{"formula": "orthorhombic Nb2O5", "sg": "Pmm2, orthorhombic", "xc": "GGA-PBE", "E_form [eV/atom]": -2.65, "expt.": "Nb2O5 (phase not stated): formation enthalpy = -455.2 kcal/mol, or -2.82 eV/atom (298 K, combustion calorimetry)"}
{"formula": "HfZr2VN4", "sg": "P4mm", "xc": "BLYP", "remark": "doubtful: it includes the strain energy of another functional's geometry", "E_form [eV/atom]": -1.46}
{"formula": "monoclinic NiPd4Ti3Si8", "sg": "Pm, monoclinic", "xc": "PET-OMat-S (machine-learned potential)", "E_form [eV/atom]": -0.44}
{"formula": "InAl2Sb2As", "sg": "P3m1", "xc": "DFT-LDA", "E_form [eV/atom]": -0.18}
{"formula": "trigonal AlIn3P3As", "sg": "P3m1, trigonal", "xc": "GGA-PBEsol", "E_form [eV/atom]": -0.26}
{"formula": "NbW3Se5Te3", "sg": "Cm", "xc": "r2SCAN+rVV10", "remark": "doubtful: it includes the strain energy of another functional's geometry", "E_form [eV/atom]": -0.47}
{"formula": "NaAuSe", "sg": "P4/nmm", "xc": "revPBE", "E_form [eV/atom]": -0.49}
{"formula": "rhombohedral CrAgSeTe", "sg": "R3m, rhombohedral", "xc": "GGA-PBEsol", "E_form [eV/atom]": -0.17}
{"formula": "hexagonal WTaS4", "sg": "P-6m2, hexagonal", "xc": "rev-vdW-DF2", "E_form [eV/atom]": -1.07}
{"formula": "orthorhombic NiFe2Cr2", "sg": "Fmm2, orthorhombic", "xc": "PET-OMat-S (machine-learned potential)", "E_form [eV/atom]": 0.04}
{"formula": "monoclinic ordered Si3.5Ge0.5C3", "sg": "Cm, monoclinic", "xc": "GGA-PBEsol", "E_form [eV/atom]": 0.45}
{"formula": "Sn2BiPCl2", "case": "sheet", "xc": "PBEsol+D3(BJ)", "remark": "doubtful: it includes the strain energy of another functional's geometry", "E_form [eV/atom]": -0.19}
{"formula": "trigonal Al3PAs2", "sg": "P3m1, trigonal", "xc": "PBE+D3(BJ)", "E_form [eV/atom]": -0.49}
{"formula": "rhombohedral LaSbTi2O6", "sg": "R3, rhombohedral", "xc": "GGA-PBE", "E_form [eV/atom]": -2.60}
{"formula": "rhombohedral Co7Mo3Ti3", "sg": "R3m, rhombohedral", "xc": "GGA-PBE", "remark": "doubtful: it includes the strain energy of another functional's geometry", "E_form [eV/atom]": -0.17}
{"formula": "Ga3PSb2", "sg": "P3m1", "xc": "PBEsol+D3(BJ)", "remark": "doubtful: it includes the strain energy of another functional's geometry", "E_form [eV/atom]": -0.10}
{"formula": "cubic Pb3Ca", "sg": "Pm-3m, cubic", "xc": "AM05", "E_form [eV/atom]": -0.36}
{"formula": "TaIrCo2", "sg": "P4/mmm", "xc": "revPBE", "E_form [eV/atom]": -0.38}
{"formula": "NiCu2", "sg": "Fm-3m", "xc": "AM05", "E_form [eV/atom]": 0.64}
{"formula": "rhombohedral Ni7Nb2Ta4", "sg": "R-3m, rhombohedral", "xc": "GGA-PBE", "E_form [eV/atom]": -0.26}
{"formula": "TaNbCN", "sg": "P3m1", "xc": "optB86b-vdW", "E_form [eV/atom]": -0.43}
{"formula": "orthorhombic TaBiSn2O6", "sg": "Pmm2, orthorhombic", "xc": "revTPSS", "remark": "doubtful: it includes the strain energy of another functional's geometry", "E_form [eV/atom]": -1.64}
{"formula": "Cd4Se3Te", "sg": "P3m1", "xc": "SevenNet-l3i5 (machine-learned potential)", "E_form [eV/atom]": -0.57}
{"formula": "hexagonal CuMgO2", "sg": "P-6m2, hexagonal", "xc": "GGA-PBE", "E_form [eV/atom]": -1.60}